Computed values

formula & space group & case & theory & remark & CBM effective mass [m_e] \\
\hline
MnBeTe2 & Cm & - & DFT (r2SCAN) & not the ground state & 1.43 \\
TiSnPtSe6 (titanium tin platinum selenide) & P312 & freestanding sheet, 1 ML & rVV10 & doubtful: the gap is so narrow that the bands may be inverted & 0.59 \\
ordered ZnS0.2Se0.6Te0.2 & R3m & - & DFT (r2SCAN) & - & 0.14 \\
ordered Cd0.2Zn0.8S0.4Se0.6 & Imm2 & - & DFT (r2SCAN) & - & 0.15 \\